Computed values

r2SCAN on HSE06 geometries run on wurtzite ZnO, Al-for-Zn substitution neighboring an Ag-for-Zn substitution, charge +1, spin 1/2, about C1 symmetry, nucleus: Ag with 4 O at 2.10 to 2.40 Å, part of the defect and with the most spin (remark: transition-metal guests' couplings missed their lab check; the orbital term is left out, and may be large) finished: isotropic ¹⁰⁷Ag hf constant = 75.5 MHz, b(¹⁰⁷Ag) (A∥ = a + 2b) = 21.7 MHz